Simulation summary

DFT-LDA run on ordered Ge0.75Si0.25 (P3m1), indium-for-germanium substitution (InGe) (site 2 of 6), 1 in 24 finished: substitution energy = 1.01 eV
DFT (PBE) run on Al2CS (R-3m), (11-20) facet, 9.6 Å film finished: theoretical band gap = 0.16 eV
PBE+D3(BJ) run on Mo2S6W (Cm), isolated sheet, 2 layers finished: cleavage energy = 0.56 J/m2
PET-MAD-S 1.6 (machine-learned potential) run on ordered GaAl0.5In0.5O3 (R3), neutral aluminum-on-indium antisite defect (AlIn), 40-atom cell, from the pure elements finished: formation energy = -3.38 eV
DFT (PBEsol) run on Cu6Ni (C2/m), (1 0 0) facet, 12.6 Å film finished: work function = 4.70 eV
DFT-LDA run on WSnTe4 (Imma) (remark: doubtful: it includes the strain energy of another functional's geometry) finished: formation energy = 0.04 eV/atom
SevenNet-l3i5 (machine-learned potential) run on AlGaInN3 (P2_1), (1 0 0) facet, 14.7 Å film finished: surface energy = 1.41 J/m2
DFT (PBEsol) run on ordered In0.5Al0.5As0.25Sb0.75 (Pm), germanium-for-aluminum substitution (GeAl) (site 1 of 4), 1 in 8 finished: theoretical gap between filled and empty levels = 0.000 eV
r2SCAN meta-GGA run on Si2TaZr (R-3m), molybdenum-for-zirconium substitution (MoZr), 1 in 7 finished: density of states within about 0.4 eV of the Fermi level = 0.415 states/eV per atom
PBE+D3(BJ) run on Hf4TiSe10 (C2/m) finished: formation energy = -1.28 eV/atom
rSCAN run on AgIn (P3m1), (11-20) facet, 4.7 Å film (remark: doubtful: it includes the strain energy of another functional's geometry) finished: surface energy = 0.56 J/m2
DFT-LDA run on Sc3In2N5 (R-3m) finished: volume = 11.4 Å³/atom